hafnium (P63/mmc), boron interstitial, most stable site, B next to 6 Hf; r2SCAN; shortest B-Hf distance 2.30 Å; distance of B from the nearest ideal Hf site 2.23 Å